First-principles data

DFT (r2SCAN) gives Ca2Mg3Pt2 (C2/m) a computed Eg (with SOC) of 0.00 eV.